DFT results

a-Si3N4 with an areal density of 4.3 per nm² for NH2 and 4.3 per nm² for NH, tetrakis(dimethylamido)hafnium adsorbed on a full inhibitor layer of HCOOH (bound by HCOOH + NH2* → CHO2* + NH3; 4.3 per nm²), 1.16 nm² cell, gas at 10 Pa | transition-state theory on ωB97M-V//r2SCAN+rVV10 (remark: not checked against measurements; one patch of a glass that a learned potential made; the slab has a lower form; with estimated vibrations) | log10 of the equilibrium fractional coverage by the intact molecule, ignoring reactions (250 °C): -7.1
pristine TiN(100), H2O adsorbed on a full inhibitor layer of acetylacetone (enol) (bound by Hacac → C5H7O2* + ½ H2; 3.4 per nm²), 1.78 nm² cell, gas at 10 Pa | transition-state theory on r2SCAN+rVV10 (remark: this method missed its lab check on layers' densities and losses) | log10 of the equilibrium fractional coverage by the intact molecule, ignoring reactions (250 °C): -1.9
clean (110) surface of tungsten, tricarbonyl(trimethylenemethane)ruthenium adsorbed on a full inhibitor layer of butanal (bound by butanal → C4H7O* + ½ H2; 4.0 per nm²), 1.48 nm² cell, gas at 10 Pa | transition-state theory on optB88-vdW//r2SCAN+rVV10 (remark: not checked against measurements; with estimated vibrations) | log10 of the equilibrium fractional coverage by the intact molecule, ignoring reactions (250 °C): -9.3
clean (110) surface of molybdenum, methanesulfonic acid adsorbed, 1.12 nm² cell, gas at 10 Pa | transition-state theory on optB88-vdW//r2SCAN+rVV10 (remark: not checked against measurements; a lower, reacted state exists) | log10 of the equilibrium fractional coverage by the intact molecule, ignoring reactions (250 °C): -3.2
clean (111) surface of platinum, tetrakis(dimethylamido)hafnium adsorbed on a full inhibitor layer of aniline (bound by aniline → aniline*; 1.8 per nm²), 1.67 nm² cell, gas at 10 Pa | transition-state theory on r2SCAN+rVV10 (remark: not checked against measurements; with estimated vibrations) | log10 of the equilibrium fractional coverage by the intact molecule, ignoring reactions (250 °C): -6.5
a-TiO2 (4.1 OH/nm²), MoCl5 adsorbed on a full inhibitor layer of acetic acid (bound by AcOH + OH* → C2H3O2* + H2O; 4.1 per nm²), 1.46 nm² cell, gas at 10 Pa | transition-state theory on rev-vdW-DF2//r2SCAN+rVV10 (remark: not checked against measurements; one patch of a glass that a learned potential made; with estimated vibrations) | log10 of the equilibrium fractional coverage by the intact molecule, ignoring reactions (400 °C): -7.9
a-SiO2 (4.1 OH/nm²), TiCl4 adsorbed on a full inhibitor layer of acetic acid (bound by AcOH + OH* → C2H3O2* + H2O; 3.4 per nm²), less one molecule per cell,, 1.45 nm² cell, gas at 10 Pa | transition-state theory on r2SCAN+rVV10 (remark: not checked against measurements; one patch of a glass that a learned potential made; the slab has a lower form; with estimated vibrations) | log10 of the equilibrium fractional coverage by the intact molecule, ignoring reactions (250 °C): -4.2
bare TiSi2 (C54) (001), MoO2Cl2 adsorbed on a full inhibitor layer of ethanol (bound by EtOH → C2H5O* + H*; 5.1 per nm²), less one molecule per cell,, 1.57 nm² cell, gas at 10 Pa | transition-state theory on optB88-vdW//r2SCAN+rVV10 (remark: not checked against measurements; the slab has a lower form; with estimated vibrations) | log10 of the equilibrium fractional coverage by the intact molecule, ignoring reactions (400 °C): -1.4
clean (111) surface of copper, tricarbonyl(2,3-dimethylbutadiene)ruthenium adsorbed on a full inhibitor layer of pyridine (bound by pyridine → C5H4N* + ½ H2; 4.7 per nm²), 1.48 nm² cell, gas at 10 Pa | transition-state theory on rev-vdW-DF2//r2SCAN+rVV10 (remark: not checked against measurements; with estimated vibrations) | log10 of the equilibrium fractional coverage by the intact molecule, ignoring reactions (250 °C): -11.1
clean (0001) surface of ruthenium, methoxo(methyl)bis(methylcyclopentadienyl)hafnium adsorbed on a full inhibitor layer of trimethoxy(propyl)silane (bound by Si(nPr)(OMe)3 → SiC6H15O3* + ½ H2; 1.9 per nm²), less one molecule per cell,, 1.57 nm² cell, gas at 10 Pa | transition-state theory on r2SCAN+rVV10 (remark: not checked against measurements; with estimated vibrations) | log10 of the equilibrium fractional coverage by the intact molecule, ignoring reactions (250 °C): -0.1
amorphous Al2O3 with 7.2 OH per nm², trimethoxy(phenyl)silane adsorbed, 2.22 nm² cell, gas at 10 Pa | transition-state theory on r2SCAN+rVV10 (remark: not checked against measurements; one patch of a glass that a learned potential made; the slab has a lower form) | log10 of the equilibrium fractional coverage by the intact molecule, ignoring reactions (250 °C): -1.9
Si(110), with one H on each top Si atom, (dimethylamino)trimethylsilane adsorbed, 1.25 nm² cell, gas at 10 Pa | transition-state theory on rev-vdW-DF2//r2SCAN+rVV10 (remark: not checked against measurements) | log10 of the equilibrium fractional coverage by the intact molecule, ignoring reactions (250 °C): -9.3
amorphous HfO2 with 6.7 OH per nm², PH3 adsorbed, 1.19 nm² cell, gas at 10 Pa | transition-state theory on ωB97M-V//r2SCAN+rVV10 (remark: not checked against measurements; one patch of a glass that a learned potential made) | log10 of the equilibrium fractional coverage by the intact molecule, ignoring reactions (250 °C): -5.5
Cu2O(100) with 5.6 bridging OH per nm² (a model of copper's native oxide), tetrakis(dimethylamido)hafnium adsorbed on a full inhibitor layer of aniline (bound by aniline + OH* → C6H6N* + H2O; 4.2 per nm²), 1.43 nm² cell, gas at 10 Pa | transition-state theory on rev-vdW-DF2//r2SCAN+rVV10 (remark: not checked against measurements; with estimated vibrations) | log10 of the equilibrium fractional coverage by the intact molecule, ignoring reactions (250 °C): -10.2
a-MoO3 with 4.1 OH/nm² (Mo native oxide model), (cyclopentadienyl)tris(dimethylamido)hafnium adsorbed, 1.46 nm² cell, gas at 10 Pa | transition-state theory on rev-vdW-DF2//r2SCAN+rVV10 (remark: not checked against measurements; an electron probably moves on adsorption; one patch of a glass that a learned potential made) | log10 of the equilibrium fractional coverage by the intact molecule, ignoring reactions (250 °C): -7.4
hydroxylated m-ZrO2(-111) slab carrying 4.5 bridging OH per nm², HfCl4 adsorbed on a full inhibitor layer of butanal (bound by butanal + H* → C4H9O*; 3.0 per nm²), 1.33 nm² cell, gas at 10 Pa | transition-state theory on ωB97M-V//r2SCAN+rVV10 (remark: not checked against measurements; with estimated vibrations) | log10 of the equilibrium fractional coverage by the intact molecule, ignoring reactions (250 °C): 0.0